DFT results

Crystal; System; Theory; min. d(N–Y), adsorbate N to surface Y [Å]; min. d(Ti–O), adsorbate Ti to surface O [Å]; Maximum change in Ti–N bond length upon adsorption [Å]; Maximum change in C–H bond length upon adsorption [Å]; Maximum change in C–N bond length upon adsorption [Å]
Ti(NMe2)4 adsorbed on bare bixbyite Y2O3(111); coverage 0.52 per nm², intact; r2SCAN+rVV10; 2.45; 1.90; 0.310; 0.021; 0.019